Formula; Space group; System; Method; Remark; Substitution energy [eV]
monoclinic Ag2 Ge1 Hg1 S3 Te1; No. 8; Bi_Te center, sublattice concentration 1/4; r²SCAN+D3(BJ); doubtful: it includes the strain energy of another functional's geometry; 0.92